First-principles data

According to PBE0-D3(BJ)//ωB97X-D3(BJ) (ωB97X-V for some structures), the reactant complex of the gas-phase ligand exchange MoOF4 + Al(CH3)2Cl → MoOClF3 + Al(CH3)2F (singlet) (remark: not checked against measurements) has an enthalpy at 298 K relative to the separated reactants of -55.0 kJ/mol.